[PBEsol] monoclinic YBiO4 (C2/c) (remark: doubtful): mean electronic relative permittivity = 6.342, long-wavelength refractive index (mean over directions) = 2.518
[PBEsol] rocksalt KBr (Fm-3m): mean electronic relative permittivity = 2.615, long-wavelength refractive index (mean over directions) = 1.617, birefringence (extraordinary less ordinary index) = 0.000; vs experiment: electronic permittivity 2.3 (square of refractive index), refractive index 1.54 (infrared window material)
[AK13] cubic Rb2ZrI6 (Fm-3m): mean electronic relative permittivity = 3.308, long-wavelength refractive index (mean over directions) = 1.819, birefringence (extraordinary less ordinary index) = 0.000
[r2SCAN+D3(BJ)-ATM] monoclinic CsRbH2Te2 (P21/m), (2+2) SL: mean electronic relative permittivity = 3.203, long-wavelength refractive index (mean over directions) = 1.790